Calculated properties

- SiC* on Rh(211): optB88-vdW//rev-vdW-DF2 (remark: the same calculation in rev-vdW-DF2 missed its lab check) formation energy referenced to gas-phase CH₄, SiH₄ and H₂ -0.28 eV
- β-Ga₂O₃ twin boundary with twin plane (201): DFT (PBEsol) (remark: not checked against measurements; may depend on the cell's size) separation energy 1.67 J m-2
- the reaction IrH(PF3)2* → IrH(PF3)* + PF3* on Ir(111): harmonic transition-state theory on rev-vdW-DF2 (remark: this method missed its lab check on barriers; the saddle has no imaginary mode on a rigid slab) log10 kf(200 °C) in s⁻¹ 8.1, log10 kf(300 °C) in s⁻¹ 8.8, log10 kf(400 °C) in s⁻¹ 9.3, base-10 logarithm of the per-site reverse rate constant in s⁻¹ at 300 °C and unit coverages 8.2
- diamond cubic silicon, substitutional Nb dopant, charge 0, spin 1/2, about D2d symmetry, nucleus: Si with 4 Si at 2.34 to 2.36 Å, 3.88 Å from the atom with the most spin, mean of 8 alike: HSE06 hybrid DFT (remark: the isotropic part lacks core polarization) ²⁹Si HFC Axx (principal value of smallest magnitude) -24.6 MHz, median-magnitude eigenvalue of A(²⁹Si) -24.6 MHz, largest-magnitude principal component of A(²⁹Si) -28.1 MHz
- aqueous species Ta(OH)₃(H₂O)₃²⁺, singlet with an octahedral ligand arrangement: B3LYP-D4/C-PCM with 12 explicit outer waters mean tantalum–oxygen distance for coordinated OH⁻ 1.885 angstrom, d_avg(Ta–OH₂) 2.160 angstrom, mean H-bond count with outer waters (solute as donor) 8.5, ⟨nHB⟩ accepted from outer-shell waters 0.5
- NiAl (nickel monoaluminide) [Pm-3m], freestanding 2.23 nm thick membrane with (110) surface orientation, made, 11-layer slab: RPBE on rescaled r2SCAN geometries DOS at EF 0.463 states/(eV atom)
- the reaction HCOOH* → HCO* + OH* on Ru(0001) precovered with 1.3 PhEt per nm², 1.59 nm² cell, PhEt: ethylbenzene: harmonic transition-state theory on r2SCAN+rVV10//rev-vdW-DF2 (remark: the same calculation in rev-vdW-DF2 missed its lab check on clean surfaces' barriers; an adsorbed state may be short-lived) base-10 logarithm of the per-site reverse rate constant in s⁻¹ at 300 °C and unit coverages 4.0
- an isolated pair of neutral K and Nb atoms, lowest electronic state found, classical scattering by the repulsive part of the potential, by centre-of-mass energy: scalar-relativistic LDA (remark: not checked against measurements) momentum-transfer cross section at 100 eV 4.09 Å², momentum-transfer cross section at 300 eV 2.47 Å², momentum-transfer cross section at 1000 eV 1.27 Å², momentum-transfer cross section at 3000 eV 0.612 Å²
- MoSi₂ (molybdenum disilicide) [I4/mmm], decohesion between adjacent (100) planes, C11b-type structure, split across a 1.60 Å interlayer gap, exposing molybdenum and silicon on each face: RPBE on rescaled r2SCAN geometries (remark: not checked against measurements) relaxed W_sep (1×1 cell, total for the two surfaces) 4.94 J m-2, rigid decohesion energy (sum over both surfaces, no relaxation) 5.19 J m-2, maximum traction under rigid separation (estimated at the r2SCAN peak-traction opening) 38.6 GPa
- gas-phase DEA reaction MnO₂ + e⁻ → MnO⁻ + O: PBE0-D3(BJ)//ωB97X-D3(BJ) (remark: not checked against measurements) thermochemical threshold Eth(0 K) 2.68 eV
- free-standing (110) film of 8 cation layers cut from zinc blende (F-43m) AlN, indices in the a, b, c = 4.4, 4.4, 4.4 Å setting, adsorbate-free: one-shot HSE06 on r2SCAN+rVV10 orbitals and geometries (remark: not checked against measurements; the k-mesh can miss a band edge) electron affinity measured from the bulk EC to the mean of the two surface vacuum levels 2.57 eV
- NbNiAs [Pnma], r2SCAN cell and atomic positions, with c > a > b: r2SCAN + SOC ⟨vF⟩ 4.18 ×10⁵ m/s
- layered hexagonal (held flat) Ga0.75Sc0.25N with compensating vacancies on 4.17% of the cation sites and compensating vacancies on 4.17% of the N sites, stress-free, one quasi-random Ga34Sc12N46 cell: r2SCAN+rVV10 effective coordination of Ga atoms 3.9, mean bond length of gallium atoms 1.974 angstrom, effective coordination of Sc atoms 4.2, mean bond length of scandium atoms 2.128 angstrom, effective coordination of N atoms 3.9, mean bond length of nitrogen atoms 2.007 angstrom
- beta-silicon nitride [P6₃/m], O at the N position, N site with 3 Si ligands, mean bond length 1.73 Å, net spin moment 1 μB when the charge is 0 and 0 μB when it is -1: HSE06 hybrid DFT (remark: one charge is never the lowest (negative U)) acceptor ionization energy (-/0) 3.74 eV, trap depth Ec − Et (-/0) 2.03 eV
- gaseous Mo(NCMe), name: (acetonitrile)molybdenum: ωB97X-D3(BJ) Hirshfeld partial charge on molybdenum 0.34 e, Hirshfeld charge on the acetonitrile ligand -0.35 e, Hirshfeld spin on Mo 3.92, Hirshfeld spin population on the acetonitrile ligand 0.08
- amorphous InGaZnO4 (cooled at 3 K/ps), Ga atom (bonded to 4 O; 2.44 Å from the defect) at an O vacancy holding two H (charge 0; as two H on metals; the missing O was bonded to 3 Ga; nearest metals Ga at 1.6 Å, Ga at 2.1 Å, Ga at 2.8 Å, Ga at 2.9 Å and Zn at 3.3 Å): HSE06 on r2SCAN geometries (remark: such values missed their lab check; a learned potential made the glass; includes a lasting rearrangement of the glass) nuclear quadrupole coupling constant C_Q of ⁷¹Ga 24.3 MHz